First-principles data

crystal  space group  system  method  remark  result
Zn_Si near the interface of an a-SiO₂ layer on a-InGaZnO₄ (model #2)  -  5.7 Å from interface 2 in a-SiO₂, coordinated by 4 O  HSE06  one site in one model  net spin moment (charge state 0) 0.00 μB; length of the Zn atom's shortest bond, to O (charge state 0) 1.776 Å; intrinsic atomic orbital (IAO) charge of the Zn atom (charge state 0) 1.51 e
(2×1)-reconstructed Ge(100) surface with each dimer atom capped by a single Br  -  etch step (*Ge)GeBr3 + HCl(g) → *GeH + GeBr3Cl(g) (HCl breaking the last Ge-Ge back bond; once the site has reacted with 2 Br2), in-plane cell area of 1.28 nm²  RPBE//r2SCAN+rVV10  r2SCAN+rVV10 missed its lab check on barriers; a barrierless path may exist; a higher saddle may lie on the way; includes the strain of a crowded layer; other bonds change too; the saddle covers only a later part of the step  activation barrier (from the start of the path) 1.59 eV; transition-state energy (relative to the separated reactants) -0.90 eV
clean AlN(101̄0) slab  -  band of the antisymmetric deformation of CH3 bonded to N (mixed with the umbrella of CH3 bonded to N; 17 modes per cell) at the reacting site after the step Hf(NMe2)4 → Hf(NMe2)3* + NMe2*, simulation cell of 0.9 nm²  rev-vdW-DF2  not checked against measurements; the product may have lower forms  infrared intensity (per cell, field normal to the surface) 20 km/mol
amorphous In-Zn-O with In:Zn = 2:1  -  In atom (bonded to 5 O; 3.34 Å from the defect) at interstitial H (charge -1; as H on metal; nearest metals Zn at 1.6 Å, Zn at 1.7 Å, In at 2.9 Å, In at 3.3 Å and Zn at 3.6 Å)  r²SCAN  such values missed their lab check, which had only other elements; a learned potential made the glass; usually not the lowest form at this charge; includes a lasting rearrangement of the glass  quadrupole coupling C_Q of ¹¹⁵In -283 MHz; field-gradient asymmetry η 0.36
SiHI₂* dissociation into SiI₂* + H* on ScSi(010) (Sc/Si termination, c < a < b setting)  -  -  harmonic transition-state theory on rev-vdW-DF2  this method missed its lab check on barriers; only an estimate, as no saddle converged; a reactant or product has no intact minimum; further bonds break past the saddle  log10 of the forward rate constant in s⁻¹ (200 °C) 10.8; log10 of the forward rate constant in s⁻¹ (300 °C) 11.2; log10 of the forward rate constant in s⁻¹ (400 °C) 11.6
H-modified W(110) (1.2 H nm⁻² added to the bare surface)  -  recoil ejection of H from the surface, outermost surface H, 3-fold coordinated to W, kicked straight out along the normal, lateral cell area 0.85 nm², 0 K  r2SCAN+rVV10 on r2SCAN geometries  the same calculation in r2SCAN missed its lab check on differences between elements' cohesive energies  frozen-atom removal energy (to take neutral H far away with every atom frozen) 3.20 eV
the gas-phase silylation WOF4 + Si2Cl6 → WO(SiCl3)F3 + SiCl3F  -  -  ωB97M-V//ωB97X-D3(BJ)  not checked against measurements  activation enthalpy at 298 K (from separated reactants, singlet path) 158.0 kJ/mol
fluorinated bixbyite In2O3(111), with 10.1 F per nm²  -  recoil ejection of InF from the surface, kick along the outward normal to the group InF as a whole with ligands that it shared with its neighbours, which has 2 In-O, 3 In-F and 1 F-In bonds to the surface and whose In lies 1.32 Å below the highest atom, 1.78 nm² cell at 0 K, one trajectory after a recoil of 11.77 eV  r2SCAN molecular dynamics  -  angle of its flight from the normal (as the InF4 comes clear) 13 degrees; kinetic energy of its lateral motion (as the InF4 comes clear) 0.12 eV; kinetic energy of its rotation and vibration (as the InF4 comes clear) 1.10 eV; kinetic energy of the slab (as the InF4 comes clear) 0.67 eV; largest displacement in the slab (as the InF4 comes clear) 0.58 Å
amorphous SiO₂ with a free OH surface concentration of 1.4 × 10¹⁴ cm⁻²  -  one impact of a neutral 25 eV Ne atom, incidence along the surface normal, impact parameter 0.34 Å with respect to O at 0.6 Å depth and 1.46 Å with respect to Si at 1.2 Å depth, surface temperature 0 K, depth counted downward from the top host atom  r2SCAN molecular dynamics  the total energy wasn't well conserved; one trajectory, not a mean; a learned potential made the glass  kinetic energy of the slab (at 0.8 fs) 0.00 eV; kinetic energy of the slab (at 5.1 fs) 0.00 eV; kinetic energy of the slab (at 9.4 fs) 0.24 eV; kinetic energy of the slab (at 13.6 fs) 6.85 eV; kinetic energy of the slab (at 16.9 fs) 15.86 eV; kinetic energy of the slab (at 29.6 fs) 10.99 eV
amorphous In-Zn-O with In:Zn = 5:1  -  O atom (bonded to 4 In; 2.45 Å from the defect) at an O vacancy (charge +2; the missing O was bonded to 3 In and 1 Zn; nearest metals In at 2.2 Å, In at 2.3 Å, Zn at 2.7 Å, In at 2.7 Å and In at 3.4 Å)  LAK on r2SCAN geometries  such values missed their lab check; a learned potential made the glass  quadrupole coupling C_Q of ¹⁷O 2.54 MHz
V2AlC  P63/mmc  N trapped at a vacancy of C, N next to 6 V  r2SCAN+rVV10 on rescaled r2SCAN geometries  not checked against measurements  binding energy of interstitial N to the vacancy (positive if they attract, without zero-point energy) 3.17 eV; binding energy of interstitial N to the vacancy (positive if they attract, with zero-point energy from r2SCAN) 3.17 eV
As_2O≡Ga• centre near the interface of Al₂O₃ on cation-terminated In₀.₅Ga₀.₅As(001)  -  0.5 Å into the In0.5Ga0.5As from interface 2, the lower cation-terminated (001) face of In0.5Ga0.5As against Al2O3, total charge -1, reaction: Ga-H → H in one of that atom's back bonds  HSE06 + transition-state theory with a kT/h prefactor  one path at one site in one model; the bonds that change differ from those named; not checked against measurements  log10 of the zero-point-corrected forward rate per second (at 125 °C) -3.0; log10 of the zero-point-corrected forward rate per second (at 400 °C) 3.7; log10 of the zero-point-corrected reverse rate per second (at 125 °C) 8.2; log10 of the zero-point-corrected reverse rate per second (at 400 °C) 10.3
gaseous Cu(nacnac)(SMe2)  -  name: (dimethyl sulfide)(N,N'-dimethyl-2,4-pentanediiminato)copper  ωB97M-V//ωB97X-D3(BJ)  not checked against measurements; the ion is at best metastable  anion vertical detachment energy (the anion is in loosely held pieces) 0.21 eV
aminated monoclinic HfO2(001), with 3.8 bridging NH2 and 3.8 bridging OH per nm²  -  surface Hf atom (bonded to 5 O and N, and to O of the adsorbate; 1.1 Å below the adsorbate-free surface's top heavy atom) beside intact adsorbed hexafluoroacetylacetone (enol), coverage 0.95 per nm²  r2SCAN ΔSCF on r2SCAN+rVV10 geometries  its lab check passed, but had no case like this; the surface is metastable, as it has a lower form; its calibration, in a metal, may not carry over; at best metastable, as a reacted form is lower; a bond of the surface opens; less sure for a transition metal in a compound  core-level Hf 4f7/2 binding energy (from the vacuum level of the adsorbate-free surface, calibrated to one measured line) 20.69 eV
conversion of adsorbed Ru(acac)2(CO)₂ into adsorbed Ru(CH₃C(O)CHC(CH₂)O)(acac)(CO)₂ plus adsorbed H on Ru(0001) covered beforehand with 23.9 B per nm²  -  1.59 nm² cell, acac: acetylacetonate  harmonic transition-state theory on optB88-vdW//rev-vdW-DF2  the same calculation in rev-vdW-DF2 missed its lab check on clean surfaces' barriers; the surface itself rearranges; the search may have missed a lower arrangement of the layer; may be too fast, as any rise to the separated fragments isn't counted  log10 of the forward rate constant in s⁻¹ (200 °C) -0.3; log10 of the forward rate constant in s⁻¹ (300 °C) 1.9; log10 of the forward rate constant in s⁻¹ (400 °C) 3.5; log10 of the reaction probability per collision from the gas (300 °C) -1.4
amorphous In-Ga-Zn oxide (In:Ga:Zn = 2:3:1)  -  Ga atom (bonded to 4 O; 3.72 Å from the defect) at interstitial H (charge -1; as a hydroxyl; nearest metals Ga at 2.3 Å, Ga at 2.3 Å, Ga at 2.7 Å, In at 2.8 Å and In at 2.9 Å)  HSE06 on r2SCAN geometries  such values missed their lab check; a learned potential made the glass; metals trap two of the electrons, and in HSE06 such forms are almost never as stable as charge +1  quadrupole coupling C_Q of ⁷¹Ga 19.6 MHz
CH₂OH adsorbate on Rh(211) with an existing adlayer of 1.7 C5H4Me per nm²  -  A = 1.78 nm²  RPBE//rev-vdW-DF2  the same calculation in rev-vdW-DF2 missed its lab check on clean surfaces; the layer has a lower arrangement that the search missed; the clean surface's cell may differ in width  change in adsorption energy from the clean surface (positive if weaker) 0.22 eV
SnS-structured monolayer SnGeSSe with Ge and S uppermost and Sn and Se lowermost  -  relaxed from a polar initial structure  HSE06 on r2SCAN+rVV10 geometries  not checked against measurements  calculated band gap 1.66 eV
(0001) surface of β-Si₃N₄ bearing 6.0 NH₂ and 6.0 NH per square nanometer  -  band of the Si-N stretch of NH2 bonded to Si (2 modes per cell) at the reacting site before the step N-H* + SiMe3Cl → N-SiMe2Cl* + CH4, simulation cell of 1.5 nm²  PBEsol  not checked against measurements; rough, from few k-points  infrared intensity (per cell, summed over both in-plane directions) 250 km/mol
monoclinic O₂Zr  P2₁/c  nearest-neighbor Nb_Zr–V_O pair, ground-state structure at each charge state q  HSE06  the supercell may bias an open shell's anisotropy; not checked against measurements  slope of the formation energy with tensile biaxial strain in the (001) plane (charge 0) 40 meV/%; slope of the formation energy with tensile strain under uniaxial stress along [100] (charge 0) 10 meV/%
Si  P6₃/mmc  hexagonal-diamond structure, in tension along [10-10], other stresses relaxed  r²SCAN  -  true tensile stress (at 15% tensile strain) 20.1 GPa; true tensile stress (at 17.5% tensile strain) 21.1 GPa; true tensile stress (at 20% tensile strain) 21.6 GPa; true tensile stress (at 22.5% tensile strain) 21.7 GPa; true tensile stress (at 25% tensile strain) 21.6 GPa; true tensile stress (at 27.5% tensile strain) 21.2 GPa
amorphous mixed oxide of indium, gallium and zinc in the atomic proportions 1:4:1  -  O atom (bonded to 2 In, 1 Ga and 1 Zn at 1.85 to 2.34 Å), undefected host, quenched structure no. 5  r2SCAN with semicore states  such values missed their lab check; a learned potential made the glass  quadrupole coupling C_Q of ¹⁷O 3.61 MHz
cubic AsB  F4̄3m  nearest-neighbor Be_B–C_As pair, ground-state structure at each charge state q  HSE06  not checked against measurements  lowest principal value of the elastic dipole (positive if it expands the crystal) (charge -1, Fermi level at the valence band top) -10.3 eV; middle principal value of the elastic dipole (positive if it expands the crystal) (charge -1, Fermi level at the valence band top) -9.1 eV; highest principal value of the elastic dipole (positive if it expands the crystal) (charge -1, Fermi level at the valence band top) -9.1 eV
single P adatom on bare CoSi2(111), ending in a Si-Co-Si trilayer  -  -  r2SCAN+rVV10  not checked against measurements  adsorption energy from the free atom (negative if bound) -4.175 eV
ferroelectric Pca2_1 ZrO₂(001) film sandwiched between Mo(110) electrodes under short-circuit conditions  -  8 cation planes thick, bcc Mo strained to fit the film, abrupt single-domain model, polarization counted from cubic fluorite, with 1 O added for each outermost cation at its top interface, polarized toward the top interface  PBEsol on r2SCAN+rVV10 geometries  not checked against measurements; an energy is sensitive to the k-mesh; includes any change in the interface's reconstruction  energy change from the stoichiometric interface (relative to O2 at 0 K, uncorrected) -3.99 eV per O added
amorphous In-Ga-O with In:Ga = 1:2  -  O atom (bonded to 1 In and 2 Ga; 2.90 Å from the defect) (the higher in coupling of 2 such) at an O vacancy holding two H (charge 0; as two H on metals; the missing O was bonded to 2 In and 1 Ga; nearest metals Ga at 1.9 Å, Ga at 2.7 Å, In at 2.9 Å, Ga at 3.2 Å and In at 3.3 Å)  LAK on r2SCAN geometries  such values missed their lab check; a learned potential made the glass  quadrupole coupling C_Q of ¹⁷O 4.80 MHz
AlH(N(CH3)3) adsorbed on Al/Cu-terminated θ-CuAl2(101)  -  -  rev-vdW-DF2  -  shortest bond from adsorbate Al to surface Cu 2.46 Å; shortest bond from adsorbate Al to surface Al 2.71 Å; shortest bond from adsorbate H to surface Al 1.82 Å; Al-N bond length within the adsorbate 2.10 Å; longest C-N bond length within the adsorbate 1.49 Å; Al-H bond length within the adsorbate 1.70 Å
AsGa  -  Ptᵢ, charge +1, spin 1/2, about C1 symmetry, nucleus: Ga with 4 As at 2.44 to 2.46 Å, 2.44 Å from the atom with the most spin  HSE06  the isotropic part lacks core polarization  isotropic ⁶⁹Ga hyperfine coupling a -44.5 MHz; axial ⁶⁹Ga hyperfine coupling b (A∥ = a + 2b) -1.51 MHz
4H-CSi  -  nearest-neighbor Al_Si–C_Si pair, 4H polytype, charge 0, spin 1/2, on the quasi-cubic site of Si and the quasi-cubic site of Si, about C1 symmetry, nucleus: C with 4 Si at 1.88 to 1.90 Å, 2.99 Å from the atom with the most spin  r2SCAN on HSE06 geometries  -  net spin on the atom (in its Voronoi cell) 0.074 electrons
amorphous mixed oxide of indium, gallium and zinc in the atomic proportions 1:1:2  -  O atom (neighbours Zn at 2.03 Å (which has 4 O), In at 2.11 Å (6 O), Ga at 2.15 Å (5 O), In at 2.31 Å (4 O), Zn at 2.45 Å (5 O); 3.26 Å from the defect) at an O vacancy holding one H (charge -1; as H on metal; the missing O was bonded to 1 In, 1 Ga and 2 Zn; nearest metals In at 2.0 Å, Zn at 2.0 Å, Zn at 2.1 Å, Ga at 2.2 Å and Zn at 3.4 Å)  HSE06 ΔSCF on r2SCAN geometries  not checked against measurements; a learned potential made the glass; metals trap two of the electrons, and in HSE06 such forms are almost never as stable as charge +1; without the cell's charged background, about 0.2 eV higher per unit of positive charge  core-level O 1s binding-energy shift (relative to its element's mean in the defect-free film) -0.92 eV
wurtzite ZnO  P63mc  Os on Zn's site, charge +1, spin 3/2, about Cs symmetry, nucleus: O with 4 Zn at 1.97 to 1.98 Å, 3.44 Å from the atom with the most spin  PBEsol on HSE06 geometries  the ground state is unsure  isotropic ¹⁷O hyperfine coupling a -12.0 MHz; axial ¹⁷O hyperfine coupling b (A∥ = a + 2b) -1.48 MHz; quadrupole coupling eQVzz/h of ¹⁷O 0.38 MHz; net spin on the atom (in its Voronoi cell) 0.036 electrons
Ta  Im-3m  randomly placed interstitial F atoms, 6.0 per 100 lattice sites, atoms at rest, averaged over directions  r2SCAN + Kubo-Greenwood on PBEsol geometries  not checked against measurements  residual resistivity 36.4 μΩ cm; residual resistivity per defect concentration 6.1 μΩ cm per % of sites